DFT results

formula, system, method, remark, "distance from the Ru atom to its nearest neighbour, As (charge +2) [Å]", "distance from the Ru atom to its nearest neighbour, As (charge 0) [Å]", "distance from the Ru atom to its nearest neighbour, As (charge -2) [Å]"
α-As₂Te₃, Ruᵢ center, hybrid DFT (HSE06), this charge state isn't settled, 2.38, 2.43, 2.43